TASK run on normal spinel magnesium thioindate finished: excess of the minimum direct energy gap over E_g (DFT, TASK functional) = 0.00 eV
TASK run on As1 Cd1 P1 (space group I2₁2₁2₁) finished: excess of the minimum direct energy gap over E_g (DFT, TASK functional) = 0.92 eV